{"compound": "Ru(0001) (clean surface)", "system": "reaction Ru(tmm)(CO)3 → C7H5O3Ru* + H* (by C-H scission; Ru(tmm)(CO)3 = tricarbonyl(trimethylenemethane)ruthenium) at a full inhibitor layer of butyl(dimethylamino)dimethylsilane (bound by SiMe2(nBu)(NMe2) → SiC8H20N* + ½ H2; 1.9 per nm²), slab cell with a surface area of 1.57 nm²", "method": "r2SCAN+rVV10", "remark": "the inhibitors move aside, over an unknown barrier", "reacting C-H distance at the transition state [Å]": 1.65, "reacting C-Ru distance at the transition state [Å]": 2.10, "reacting H-Ru distance at the transition state [Å]": 1.62}
{"compound": "W(110) (clean surface)", "system": "reaction Zr(NMe2)4 → C8H23N4Zr* + H* (by C-H scission; Zr(NMe2)4 = tetrakis(dimethylamido)zirconium) at a full inhibitor layer of aniline (bound by aniline → C6H6N* + ½ H2; 2.7 per nm²), slab cell with a surface area of 1.48 nm²", "method": "r2SCAN+rVV10", "remark": "an unconfirmed saddle", "reacting C-H distance at the transition state [Å]": 1.66, "reacting H-W distance at the transition state [Å]": 2.12, "reacting C-W distance at the transition state [Å]": 3.42}
{"compound": "Cu(111) (clean surface)", "system": "reaction Hf(NMe2)4 → C8H23HfN4* + H* (by C-H scission; Hf(NMe2)4 = tetrakis(dimethylamido)hafnium) at a full inhibitor layer of 1,3-diisopropylimidazol-2-ylidene (bound by IiPr → IiPr*; 1.3 per nm²), less one molecule per cell,, slab cell with a surface area of 1.48 nm²", "method": "r2SCAN+rVV10", "remark": "an unconfirmed saddle", "reacting C-H distance at the transition state [Å]": 1.67, "reacting H-Cu distance at the transition state [Å]": 1.79, "reacting C-Cu distance at the transition state [Å]": 2.86}